compound & symmetry & functional & result \\
\hline
Zr2Ni2GaBi intermetallic & I-42d, tetragonal & r2SCAN & bulk over shear modulus 1.70; longitudinal sound speed 5.12 km/s; transverse sound speed 2.94 km/s; mean sound speed 3.27 km/s; Debye temperature 367 K; minimum lattice thermal conductivity 0.87 W/(m K) \\
lithium copper neptunium sulfide (LiCuNpS3) & Cmcm, orthorhombic & r2SCAN & band centre from the valence band top (filled shells, S 3p) -2.73 eV \\
InGa14Sn intermetallic & Amm2, orthorhombic & r2SCAN & mean Bader basin volume (In) 24.0 Å³; mean Bader basin volume (Ga) 19.7 Å³; mean Bader basin volume (Sn) 26.2 Å³ \\
ErNiGa4 intermetallic & Cmcm, orthorhombic & r2SCAN & mean Bader basin volume (Er) 15.9 Å³; mean Bader basin volume (Ni) 14.4 Å³; mean Bader basin volume (Ga) 17.2 Å³ \\
EuNbO3 & Imma & r2SCAN & interband ε2 (0.5 eV) 2.4; interband ε2 (0.75 eV) 7.2; interband ε2 (1 eV) 11; interband ε2 (1.25 eV) 5.4; interband ε2 (1.5 eV) 3.8; interband ε2 (2 eV) 2.5 \\
FeAl2(PO4)3 & P1 & r²SCAN+U & bulk modulus 11 GPa \\
CaCu4Ga8 intermetallic & I4/mmm, tetragonal & r2SCAN & interband ε2 (0.5 eV) 104; interband ε2 (0.75 eV) 72; interband ε2 (1 eV) 62; interband ε2 (1.25 eV) 63; interband ε2 (1.5 eV) 58; interband ε2 (2 eV) 32 \\
C16H20FNO2 & P1, triclinic & r²SCAN+rVV10 & electron density of states mass 5.3 m_e; effective density of conduction states at 300 K 3e+20 per cm³; distance to the next conduction band 0.05 eV; hole mass 40 m_e; hole density of states mass 14 m_e; effective density of valence states at 300 K 1.3e+21 per cm³ \\
rubidium aluminum plutonium oxide (Rb2AlPu3O12) & C2/m, monoclinic & r²SCAN+U & quadrupole coupling size (Al) 4.74 MHz; highest NQR line (Al) 1.42 MHz \\
CaScPt2Al & I-4m2 & r2SCAN & reflectance (450 nm) 41 %; reflectance (550 nm) 40 %; reflectance (633 nm) 45 %; reflectance (650 nm) 46 % \\
bismuth nickel manganese oxide (Bi3NiMn2O9) & C2/c, monoclinic & r²SCAN+U & electrons per atom (filled shells, Mn 3d) 4.9; band centre from the Fermi level (filled shells, Mn 3d) -4.67 eV; electrons per atom (filled shells, O 2p) 5.0; band centre from the Fermi level (filled shells, O 2p) -3.98 eV \\
FeAu8 & I4/mmm & r2SCAN & sizes of spin moments (with spin-orbit coupling, Fe) 3.29 μB \\
Sc3GaN & Pm-3m & r2SCAN & interband ε2 (3 eV) 13; interband ε2 (5 eV) 10 \\
Ni2Rh3Ir2 & P-1 & r2SCAN & mean Bader charge (Ni) 0.24 e; mean Bader charge (Rh) -0.02 e; mean Bader charge (Ir) -0.21 e \\
La2Sc3Ga4 intermetallic & P21/c, monoclinic & r2SCAN & mean Bader charge (La) 1.30 e; mean Bader charge (Sc) 1.45 e; mean Bader charge (Ga) -1.74 e \\
thallium nickel protactinium sulfide (TlNiPaS3) & Cmcm, orthorhombic & r2SCAN & mean Bader basin volume (Tl) 29.6 Å³; mean Bader basin volume (Ni) 12.9 Å³; mean Bader basin volume (Pa) 18.7 Å³; mean Bader basin volume (S) 25.8 Å³ \\
palladium zinc arsenide (Pd6Zn5As) & Immm, orthorhombic & r2SCAN & formation energy -0.49 eV per atom \\
lanthanum yttrium oxide (La5Y3O12) & I212121, orthorhombic & r2SCAN & elastic constant (C44) 53.2 GPa; elastic constant (C55) 53.6 GPa; elastic constant (C66) 54.5 GPa \\
platinum gallium tantalum oxide (PtGaTaO6) & P42nm, tetragonal & r²SCAN shifted to the HSE06 gap & onset of direct absorption at 1 per μm 3.25 eV; calculated onset above band gap 0.47 eV; onset of direct absorption at 10 per μm 4.06 eV; direct absorption at 589 nm 0.00 per μm; efficiency of an ideal solar cell 0.5 μm thick by direct absorption 2.2 % \\
Ta5NbSn2 & P-4m2 & r2SCAN & unscreened plasma energy of free electrons 3.69 eV; sunlight absorbed by an opaque piece 43 %; daylight through a 10 nm film 18 %; mean interband ε2 from 800 to 2500 nm 34 \\
VMo2Rh9 intermetallic & P4/mmm, tetragonal & r2SCAN & states at the Fermi level 0.68 per eV per atom \\
RhSn3 intermetallic & Cmce, orthorhombic & r2SCAN & mean Bader charge (Rh) -0.87 e; mean Bader charge (Sn) 0.29 e \\
NiRhZn4 intermetallic & C2/m, monoclinic & r2SCAN & formation energy -0.27 eV per atom \\
BaRhPd2Ga4 intermetallic & R-3m, rhombohedral & r2SCAN & formation energy -0.64 eV per atom \\